* (11-20) LaNiSi2 surface in R-3m, 5.9 Å film: DFT-r2SCAN work function φ 3.55 eV
* Cs2RbNbOF5 in I4mm, Ta substituting for Nb, 1 in 4: DFT-PBEsol (remark: doubtful: a missing or small moment may come from starting with too little spin, or none) density of states N(E) averaged over approximately EF ± 0.4 eV 0.303 states/eV per atom
* Ag2In2STe2Se in C2: DFT (LDA) theoretical bandgap 0.00 eV
* CaBiSbO4 in C2/m: DFT-r2SCAN electron effective mass m* 0.66 m0
* Ti4WRu3 in P4/mmm: DFT-PBEsol density of states N(E) averaged over approximately EF ± 0.2 eV 0.542 states/eV per atom, G_VRH 101.9 GPa, E_Hill 265.7 GPa, c11 390.8 GPa, c12 155.8 GPa, c13 139.6 GPa
* (001) MnSi2 surface in I4/mmm, 3.7 Å film: BLYP+SOC net magnetic moment μ 0.96 μB per atom
* Cd5ZnS5Te in P3m1, Tl atom occupying a Cd lattice site (site 3 of 5), 1 in 20: PET-OMat-S+D3(BJ) (machine-learned potential) ΔE_sub 1.42 eV
* RbSc5Te7Se in Cm: SOGGA (remark: doubtful) electron effective mass m* 0.49 m0
* La2Ni3IrGe4 in P4mm: HSE12 density of states N(E) averaged over approximately EF ± 0.4 eV 0.417 states/eV per atom
* Ca2AuGa in Fm-3m, Al atom occupying a Ga lattice site, 1 in 8: DFT-r2SCAN lattice constant a 7.263 angstrom, average distance from the dopant site to its 8 nearest neighbors 3.181 angstrom, relative change in volume per atom 0.342 %
* CaScInO4 in Cmc2_1: DFT-r2SCAN mh* (harmonic average over directions) 4.853 m0, E_mix (ref. CaSc2O4 and CaIn2O4, both Cmcm) 15.38 meV atom⁻¹
* (100) SrPt2CuGa surface in I-4m2, 6.3 Å film: DFT-HSE06 (remark: doubtful) work function φ 3.63 eV
* Y2SiS in I41/amd: SevenNet-l3i5 (machine-learned potential) bulk modulus B0 74 GPa
* Be4B in P4/nmm: DFT-r2SCAN theoretical bandgap 0.00 eV
* Y3Sc4InN8 in Cm, neutral Sc-on-Y antisite (site 1 of 3), 32-atom cell, from the pure elements: mBEEF (remark: doubtful: it includes the strain energy of another functional's geometry) ΔEf -0.40 eV
* ScGe in Pnma, neutral interstitial Sc, 32-atom cell: DFT-r2SCAN density of states N(E) averaged over approximately EF ± 0.4 eV 0.501 states/eV per atom